Computed values

α-cristobalite SiO2(101) with 4.9 single silanols per nm², reaction O-SiH2(OH)* + H2O → O-SiH(OH)2* + H2 (co-reactant's ligand exchange; following O-H* + SiH2(NEt2)2 → O-SiH2(NEt2)* + HNEt2 and then O-SiH2(NEt2)* + H2O → O-SiH2(OH)* + HNEt2; the grafted Si is bonded to one O of the surface), 1.63 nm² cell by transition-state theory on HSE06-D3(BJ)//r²SCAN+rVV10 (remark: r2SCAN+rVV10 missed its lab check on barriers; a higher saddle may lie on the way) => log10 of the rate of crossing the barrier in s⁻¹ (from the gas at 1 Torr, per free site, 100 °C) -9.3, log10 of the rate of crossing the barrier in s⁻¹ (from the gas at 1 Torr, per free site, 200 °C) -7.3, log10 of the rate of crossing the barrier in s⁻¹ (from the gas at 1 Torr, per free site, 300 °C) -6.0, log10 of the rate of crossing the barrier in s⁻¹ (from the gas at 1 Torr, per free site, 400 °C) -5.1, log10 of the rate constant of crossing the barrier in s⁻¹ (from the adsorbed state, 100 °C) -7.8, log10 of the rate constant of crossing the barrier in s⁻¹ (from the adsorbed state, 200 °C) -3.8